Calculated properties

Formula, Space group, Case, Functional, Remark, "b(⁹¹Zr) (axial hf coupling, A∥ = a + 2b) [MHz]"
monoclinic ZrO2, P21/c, "F-on-O substitution, charge 0, spin 1/2, on the O site with 3 Zr at a mean 2.09 Å, about C1 symmetry, nucleus: Zr with 7 O at 2.06 to 2.29 Å, 5.73 Å from the atom with the most spin", r²SCAN on HSE06 geometries, "hardly checked against measurements for such a metal; the orbital term is left out, and may be large; the isotropic part lacks core polarization; in a test radical the isotropic part was over 25% off the all-electron value", 0.49